- cubic hafnium(IV) carbide [No. 225], B trapped at a vacancy of Hf, B with 4 C neighbours, host C displaced off lattice sites, vacancy formation included, B from B2H6 releasing H2, removed Hf referenced to the pure element: PBEsol on rescaled r²SCAN geometries (remark: not checked against measurements) solution energy (without zero-point energy) 6.62 eV, solution energy (with zero-point energy from r2SCAN) 6.28 eV
- orthorhombic dinickel silicide [No. 62], substitutional vanadium impurity at the Ni site, lowest-energy inequivalent site: optB86b-vdW on r²SCAN geometries (remark: not checked against measurements) solution energy (against bulk V and bulk Ni) 0.65 eV